DFT results

With TM, we obtain for Sn9Si7 (P3m1) (remark: doubtful: the cell isn't fully relaxed) a cell volume per atom of 27.3 Å^3/atom.

With OFR2, we obtain for tetragonal AuCu₂Ag (P4/mmm, tetragonal) a cell volume per atom of 14.2 Å^3/atom.

With vdW-DF2, we obtain for LaH2Br (R-3m) a cell volume per atom of 20.1 Å^3/atom.

Calculations on Ti6PtIn (Pm-3) (at 1.5 GPa) with HSE06 yield a cell volume per atom of 16.5 Å^3/atom.